First-principles data

With GFN1-xTB (tight binding), we obtain for tetragonal ordered Ge₀.₅Si₀.₅C (P4̄m2) a volume of 12 A^3/atom. With PBEsol, we obtain for monoclinic BaSrBi₂O₂Te₃ (Cm) a volume of 29 A^3/atom. With vdW-DF2, we obtain for InGeS (R-3m) a volume of 29 A^3/atom. Calculations on rhombohedral ordered Cd₀.₂Zn₀.₈Te (R3m) with r²SCAN yield a volume of 30 A^3/atom.